Simulation summary

| compound | system | method | remark | result |
|---|---|---|---|---|
| a-SiO2 with an OH site density of 4.1 sites/nm² | reaction O-H* + Ru(EtCp)2 → O-Ru(EtCp)* + EtCpH (Ru(EtCp)2 = bis(ethylcyclopentadienyl)ruthenium) at a full inhibitor layer of (dimethylamino)dimethyl(3,3,3-trifluoropropyl)silane (bound by SiMe2(C2H4CF3)(NMe2) + H* → SiC5H10F3* + C2H7N; 2.1 per nm²), cell footprint 1.45 nm², gas pressure set to 10 Pa | transition-state theory on r2SCAN+rVV10 | not checked against measurements; an unconfirmed saddle; one patch of a glass that a learned potential made; the separated products may be too high; the slab has a lower form; with estimated vibrations | log10 of the site-normalised net rate (s⁻¹) at 150 °C, parallel reactions not considered -27.7; log10 of the site-normalised net rate (s⁻¹) at 250 °C, parallel reactions not considered -23.0; log10 of the site-normalised net rate (s⁻¹) at 350 °C, parallel reactions not considered -19.8 |
| amorphous Si3N4 with 4.3 NH2 and 4.3 NH per nm² | reaction N-H* + Ru(EtCp)2 → N-Ru(EtCp)* + EtCpH (Ru(EtCp)2 = bis(ethylcyclopentadienyl)ruthenium) at a full inhibitor layer of pinacolborane (bound by HBpin + H* → BC6H12O2* + H2; 1.7 per nm²), less one molecule per cell,, 1.16 nm² cell, gas at 10 Pa | transition-state theory on ωB97M-V//r2SCAN+rVV10 | not checked against measurements; its edge-sharing tetrahedra may be unusually reactive; one patch of a glass that a learned potential made; the slab has a lower form; with estimated vibrations | Arrhenius Ea of the reaction from the adsorbed state at 250 °C 2.77 eV; log k (base 10, k in s⁻¹) for the surface reaction from the adsorbed state at 250 °C -13.7; log10 of the rate constant of the reverse reaction in s⁻¹ at 250 °C 9.8; Arrhenius desorption energy E_des of the gaseous product, T = 250 °C 0.82 eV; log10 of the rate coefficient for desorption of the gaseous product in s⁻¹ at 250 °C 10.5; lg of the reactive collision probability at the surface at 250 °C -20.6 |
| pristine (100) surface of TiN | reaction Ru(tmm)(CO)3 → Ru(tmm)(CO)2* + CO* (Ru(tmm)(CO)3 = tricarbonyl(trimethylenemethane)ruthenium) at a full inhibitor layer of butylsilane (bound by SiH3(nBu) → SiC4H11* + ½ H2; 5.6 per nm²), less one molecule per cell,, in-plane cell area 1.78 nm² | optB88-vdW//r2SCAN+rVV10 | not checked against measurements; an unconfirmed saddle | ETS − E(separated reactants) 1.31 eV; barrier height measured from the adsorbed state 2.02 eV; transition-state destabilization by the inhibitor (positive if raised), inhibited minus uninhibited surface at their respective best sites 1.88 eV |
| product state of O-H* + MoCp2H2 → O-MoH(C5H5)2* + H2 on a-HfO2 at 6.7 OH nm⁻² | reaction MoH(C5H5)2* + H2 → MoH2(C5H5)2* + H* (with that H on an atom that held the fragment), in-plane cell area 1.19 nm² | ωB97M-V//r2SCAN+rVV10 | not checked against measurements; a product has no bond to the surface, and might desorb; one patch of a glass that a learned potential made; other bonds change too | reaction energy from the separated reactants to the adsorbed products -1.16 eV |
| bare W(110) | reaction Mo(NtBu)2(NMe2)2 → Mo(NtBu)(NMe2)2* + NtBu* (Mo(NtBu)2(NMe2)2 = bis(tert-butylimido)bis(dimethylamido)molybdenum) at a full inhibitor layer of butanethiol (bound by BuSH → C4H9S* + ½ H2; 6.1 per nm²), 1.48 nm² cell, gas at 10 Pa | transition-state theory on rev-vdW-DF2//r2SCAN+rVV10 | not checked against measurements; a surface atom is drawn up, over an unknown barrier; from a constrained structure, not a true saddle; the final products' energy is unknown; the top may be a constrained point on the way into the layer; with estimated vibrations | log10 of the site-normalised net rate (s⁻¹) at 150 °C, parallel reactions not considered -111.7; log10 of the site-normalised net rate (s⁻¹) at 250 °C, parallel reactions not considered -91.6; log10 of the site-normalised net rate (s⁻¹) at 350 °C, parallel reactions not considered -78.0 |
| bare Ru(0001) | reaction Hf(NMe2)4 → Hf(NMe2)3* + NMe2* (Hf(NMe2)4 = tetrakis(dimethylamido)hafnium) at a full inhibitor layer of diethyl disulfide (bound by Et2S2 → 2 C2H5S*; 2.5 per nm²), less one molecule per cell,, 1.57 nm² cell, gas at 10 Pa | transition-state theory on rev-vdW-DF2//r2SCAN+rVV10 | not checked against measurements; with estimated vibrations | log k (base 10, k in s⁻¹) for the surface reaction from the adsorbed state at 250 °C 7.2 |
| bare (111) face of copper | HfCl4 adsorbed on a full inhibitor layer of 1-hexene (bound by BuCHCH2 → C6H11* + ½ H2; 2.7 per nm²), less one molecule per cell,, in-plane cell area 1.48 nm² | rev-vdW-DF2//r2SCAN+rVV10 | not checked against measurements; the inhibitors move aside, over an unknown barrier | molecular ΔE_ads (negative for binding) -1.17 eV |
| Si0.5Ge0.5(100)-(2×1), with one H on each dimer atom | reaction Si-H* + Ru(EtCp)2 → Si-Ru(EtCp)* + EtCpH (Ru(EtCp)2 = bis(ethylcyclopentadienyl)ruthenium), 1.22 nm² cell, gas at 10 Pa | transition-state theory on optB88-vdW//r2SCAN+rVV10 | r2SCAN+rVV10 missed its lab check on sticking probabilities; a lower path may exist; one random arrangement of the alloy; with estimated vibrations | log k (base 10, k in s⁻¹) for the surface reaction from the adsorbed state at 250 °C -2.4 |